Task: estimate the HSE06+D3 result for Ga9TeSe5S3 (P3) (far pair).
Answer: minimum Te–Te separation 6.421 Å

Q: What does N12 give for an Au dopant on a Mg site in intermetallic MgLaCuZn (#216) (1-in-8 replacement) (remark: doubtful: it includes the strain energy of another functional's geometry)?
A: The energy of substitution is -0.2 eV.

Task: estimate the DFT (PBEsol) result for a (110) slab of intermetallic CrCo4 (#87) (11.6 Å thick film) (remark: doubtful).
Answer: ⟨d_NN⟩ 2.393 Å, slab thickness between the outermost nuclei 10.62 Å and closest atom–atom distance 2.346 Å

Task: estimate the DFT (PBEsol) result for ScLuS3 (scandium lutetium sulfide) (#62).
Answer: ΔE_f -1.9 eV per atom

Q: What does r2SCAN meta-GGA give for Rb3Ag3As2 (R-3m)?
A: The ΔE_f is -0.4 eV per atom.

Task: estimate the r2SCAN meta-GGA result for TaWGe (P-62m).
Answer: mean density of states in a window of roughly ±0.2 eV centred on E_F 0.300 states/eV per atom

Q: What does rMS-RPBEl give for a neutral Si vacancy in Fe5Al4Si (P4/mmm) (40-atom cell, from the pure elements) (remark: doubtful: it includes the strain energy of another functional's geometry)?
A: The ΔE_f is 3.5 eV.

Q: What does HISS give for the (110) surface of CoAgCu4 (P4mm) (7.3 Å film)?
A: The work function φ is 4.2 eV.

In the lab, undoped Cu2CdSiS4 (wurtz-stannite, Pmn21) shows a band gap of 2.45 eV (300 K, indirect).
Task: estimate the HSE06 hybrid DFT result for a Bi dopant on a Cd site in Cu2CdSiS4 (#121) (1-in-5 replacement).
Answer: calculated maximum bandgap in the neighbourhood of the Fermi energy 1.163 eV, calculated gap between the highest occupied and lowest unoccupied levels 1.163 eV, cell spin magnetic moment 1 μ_B and maximum local spin moment 0.323 μ_B

Task: estimate the DFT (PBEsol) result for a (100) slab of intermetallic TiV5 (#65) (4.3 Å thick film).
Answer: work function φ 4.4 eV

Q: What does DFT (PBEsol) give for a (11-20) surface slab of intermetallic CaLa2Ir (ca. 8 Å thick, in the ordered crystal's own setting, outermost Ca sites occupied by Y) (remark: doubtful)?
A: The mean density of states in a window of roughly ±0.2 eV centred on E_F is 1.418 states/eV per atom and the maximum local spin moment is 0.533 μ_B.

Q: What does DFT (PBEsol) give for the (010) surface of Ca2MnBiO6 (C2/m) (8.3 Å film) (remark: not the ground state)?
A: The work function φ is 4.8 eV.

Task: estimate the HSE06 hybrid DFT result for intermetallic ReAuGa2 (#51).
Answer: mean density of states in a window of roughly ±0.4 eV centred on E_F 0.300 states/eV per atom

Q: What does HSE06 hybrid DFT give for a (100) slab of intermetallic YRh2Sn (#139) (4.5 Å thick film)?
A: The work function φ is 3.5 eV.

Q: What does GFN1-xTB (tight binding) give for a neutral Ge vacancy (next to 2 Ge and 2 Si) in GeSi2 (Fmmm) (60-atom cell)?
A: The calculated gap between the highest occupied and lowest unoccupied levels is 0.000 eV.

Task: estimate the MACE-MPA-0 (machine-learned potential) result for intermetallic Ti4CoNi (#65).
Answer: volume 15 Å3/atom

Task: estimate the DFT (PBEsol) result for a (110) slab of intermetallic ScFeIrRh (#216) (6.5 Å thick film).
Answer: net magnetic moment μ 1.0 μB/atom

Task: estimate the SevenNet-l3i5+D3(BJ) (machine-learned potential) result for a neutral Ga vacancy defect (site 5 of 5) in InGa5PSb5 (#156) (36-atom simulation cell, with respect to the elemental phases).
Answer: ΔE_f 1.0 eV

Q: What does DFT (PBEsol) give for BaPdO3 (barium palladium oxide) (#186)?
A: The bulk modulus B_0 is 70 GPa.

Task: estimate the r²SCAN+D3(BJ)-ATM result for a neutral Sc-on-Pd antisite in intermetallic Sc5PdGa4 (#123) (supercell of 40 atoms).
Answer: mean density of states in a window of roughly ±0.4 eV centred on E_F 0.610 states/eV per atom

Task: estimate the HSE06 hybrid DFT result for a neutral In vacancy (site 5 of 6) in In3NPSb (Cm) (36-atom cell, from the pure elements) (remark: doubtful: it includes the strain energy of another functional's geometry).
Answer: ΔE_f 2.6 eV

Task: estimate the evGW0@PBEsol result for a neutral S interstitial in Rb2Pt3S4 (Fmmm) (36-atom cell).
Answer: calculated maximum bandgap in the neighbourhood of the Fermi energy 2.175 eV and calculated gap between the highest occupied and lowest unoccupied levels 2.175 eV

Task: estimate the PET-MAD-S 1.6 (machine-learned potential) result for intermetallic Pd3Ag2Hg2 (#15).
Answer: volume 17 Å3/atom

Q: What does DFT-LDA give for Li4BaAs2 (lithium barium arsenide) (#166)?
A: The calculated maximum bandgap in the neighbourhood of the Fermi energy is 0.536 eV and the calculated gap between the highest occupied and lowest unoccupied levels is 0.536 eV.

Q: What does SevenNet-0 (machine-learned potential) give for Mg2TaN3 (magnesium tantalum nitride) (#15)?
A: The bulk modulus B_0 is 142 GPa.

Q: What does DFT (PBEsol) give for a (100) surface slab of intermetallic Ta2WMn (around 9 Å thick, {110} surface in the parent cubic setting, substitutional Cu on the outermost Mn sites)?
A: The mean density of states in a window of roughly ±0.2 eV centred on E_F is 0.820 states/eV per atom.

Task: estimate the PET-OMat-S (machine-learned potential) result for SrMgZn2Ge2 (strontium magnesium zinc germanide) (#164).
Answer: bulk modulus B_0 42 GPa

Task: estimate the DFT-LDA result for the (100) surface of In4GaN5 (Imm2) (6.9 Å film).
Answer: IP 5.6 eV

Q: What does HSE12s give for a (11-20) slab of kotulskite (palladium monotelluride) (6.2 Å thick film) (remark: doubtful: it includes the strain energy of another functional's geometry)?
A: The surface energy is 0.5 J m-2.

Task: estimate the optB86b-vdW result for CaZrN2 (calcium zirconium nitride) (#74) (remark: doubtful: it includes the strain energy of another functional's geometry).
Answer: ΔE_f -1.7 eV per atom

Task: estimate the DFT (PBEsol) result for a (010) slab of ordered In0.25Ga0.75P0.25As0.75 (#1) (4.0 Å thick film).
Answer: electron affinity (EA) 3.7 eV

Task: estimate the vdW-DF3-opt1 result for intermetallic TaW3Al12 (#71) (remark: doubtful: it includes the strain energy of another functional's geometry).
Answer: ΔE_f -0.1 eV per atom